Computed values

formula, case, method, remark, O-H distance in the transition state (breaking bond) [Å], magnitude of the transition state's imaginary frequency (rigid slab) [cm-1], net Bader charge on the adsorbate in the transition state [e], zero-point correction to the forward barrier [eV]
"loss of one H atom from adsorbed H₂O to the Mo(321) surface, leaving OH* and H*, at an iodine precoverage of 6.3 atoms per nm²", in-plane cell area 1.11 nm², rev-vdW-DF2, -, 1.28, 1395, -0.42, -0.19
CH₃CH(CH₃)OH* → CH₃CH(CH₃)O* + H* on Rh(111) with 1.3 hfac ligands per nm² preadsorbed, "1.57 nm² cell, hfac: hexafluoroacetylacetonate", rev-vdW-DF2, "the barrier may be too high, as the path starts above the reactants' lowest state", 1.56, 661, -0.13, -0.28
surface reaction H₂O(ads) → OH(ads) + H(ads) on Ir(111) precovered with 1.9 ethylcyclopentadienyl groups per nm², in-plane cell area 1.61 nm², rev-vdW-DF2, -, 1.41, 1084, -0.23, -0.13